First-principles data

With r²SCAN, we obtain for Ba2ZrPbO6 (space group Fm-3m) a theoretical energy gap of 2.7 eV. Calculations on BiNbSe4 (space group Cmmm) with PBE yield a ΔE_f of -0.3 eV atom⁻¹. With SCAN, we obtain for TiCoSi (space group P-62m) a theoretical energy gap of 0.0 eV. With PBEsol, we obtain for TaSi5C6 (space group P3m1) a volume per atom of 11 Å^3/atom.